PBEsol gives Co4Nb2TaTi [Amm2] (+1.6% strain applied along the [001] axis) a longest distance from Ti to its first shell of neighbours of 2.866 Å and a mean transverse strain of -0.598 %.